Calculated properties

tetragonal Mg₈Ga₁₅AlSi₈As₃₂ [I4̄], (2 1 1)-oriented surface by DFT-r2SCAN (remark: may be polar) -> surface energy γ 0.88 J m-2